Simulation summary

Q: What does Boltzmann equation in r²SCAN give for Na<sub>4</sub>PbO<sub>4</sub> in P-1?
A: The fraction of the phonon thermal conductivity carried by interband tunneling at 300 K (r2SCAN BTE) is 16.01 %, the κ<sub>L</sub>,max/κ<sub>L</sub>,min (r2SCAN, 300 K) is 1.27, the lattice thermal conductivity along the least conductive direction at 300 K (r2SCAN) is 2.19 W/m-K, the r2SCAN average phonon linewidth-to-frequency ratio at 300 K is 3.5 % and the r2SCAN BTE lattice thermal conductivity at 300 K, averaged over x, y and z is 2.43 W/m-K.

Q: What does Boltzmann equation in r²SCAN+rVV10 give for Sr2Bi2Te5 in P-3m1?
A: The fraction of the phonon thermal conductivity carried by interband tunneling at 300 K (r2SCAN BTE) is 7.95 %, the ratio of κ<sub>L</sub> in the most conductive direction to that in the least conductive at 300 K (Boltzmann transport, r²SCAN) is 2.72, the lowest directional κ<sub>L</sub> at 300 K (r2SCAN+vdW) is 0.79 W/m-K, the mean fractional phonon linewidth ⟨Γ/ω⟩ at T = 300 K from vdW-corrected r²SCAN is 1.7 % and the r2SCAN BTE lattice thermal conductivity at 300 K, averaged over x, y and z is 1.69 W/m-K.

Q: What does Boltzmann equation in r²SCAN+rVV10 give for CaCu<sub>2</sub>S<sub>2</sub> in P-3m1?
A: The fraction of the phonon thermal conductivity carried by interband tunneling at 300 K (r2SCAN BTE) is 11.97 %, the ratio of κ<sub>L</sub> in the most conductive direction to that in the least conductive at 300 K (Boltzmann transport, r²SCAN) is 1.32, the minimum over directions of the lattice thermal conductivity κ<sub>l</sub> at 300 K from r2SCAN Boltzmann transport is 1.44 W/m-K, the average frequency-normalised phonon linewidth at 300 K (Boltzmann transport, r2SCAN) is 7.63 % and the r2SCAN BTE lattice thermal conductivity at 300 K, averaged over x, y and z is 1.74 W/m-K.

Q: What does Boltzmann equation in r²SCAN give for monoclinic Gd2O3 in C2/m?
A: The fraction of the phonon thermal conductivity carried by interband tunneling at 300 K (r2SCAN BTE) is 16.80 % and the average frequency-normalised phonon linewidth at 300 K (Boltzmann transport, r2SCAN) is 5.06 %.